First-principles data

[PBEsol] MgHg2Te3 (space group P3m1): D_calc = 6.536 g/cm³, mean nearest-neighbor separation = 2.808 Å, a = 4.597 Å, lattice constant c = 22.45 Å, mean distance between the mercury site and the 4 closest atoms = 2.820 Å
[rev-vdW-DF2] Nb4S5Se3 (space group P3m1), +3% biaxial strain in the (0001) plane, other dimensions held: strain energy Es = 24.64 meV/atom, mean biaxial stress (tension positive) = 5.920 GPa